Calculated properties

1. gas-phase dissociative ionization e⁻ + GaCl2(hmds) → GaCl(hmds)⁺ + Cl + 2 e⁻, hmds: bis(trimethylsilyl)amido: r²SCAN-D4//ωB97X-D3(BJ) (remark: not checked against measurements) 0 K thermochemical limit for the reaction 10.77 eV
2. the gas-phase dissociative ionization e⁻ + Sc(NEtMe)2(OH) → Sc(NEtMe)2 + OH⁺ + 2 e⁻: ωB97M-V//ωB97X-D3(BJ) (remark: not checked against measurements) 0 K thermochemical limit for the reaction 18.56 eV